Computed values

We ran r²SCAN on Ce2Tc3Cu (#12) and found that its Drude plasma energy ħΩ_p is 3.39 eV, its Fermi velocity v_F (rms) is 2.79 ×10⁵ m/s, its resistivity–mean free path product (ρλ) is 12.9 ×10⁻¹⁶ Ω m², its ħω_p,min is 2.67 eV, its maximum plasma frequency is 3.72 eV and its product of bulk resistivity and mean free path (ρ_0λ) along the optimal axis is 11.2 ×10⁻¹⁶ Ω m².
When CeCo2Al8 (#55) is calculated with r²SCAN, the Drude plasma energy ħΩ_p is 1.51 eV, the Fermi velocity v_F (rms) is 1.86 ×10⁵ m/s, the resistivity–mean free path product (ρλ) is 43.9 ×10⁻¹⁶ Ω m², the ħω_p,min is 1.19 eV, the maximum plasma frequency is 1.86 eV and the product of bulk resistivity and mean free path (ρ_0λ) along the optimal axis is 31.9 ×10⁻¹⁶ Ω m².